Computed values

According to GAM, Ir4Co6AgRh (space group Fmm2) (remark: doubtful: it includes the strain energy of another functional's geometry) has an enthalpy of mixing ΔH_mix from the Pmm2 end members Ir2Co3Ag and Ir2Co3Rh of 14.53 meV atom⁻¹.
At the PBEsol level, the (11-20) facet of hexagonal strontium copper arsenide (SrCuAs) (space group #194) (4.2 Å film) shows a CBM depth below vacuum of 2.7 eV.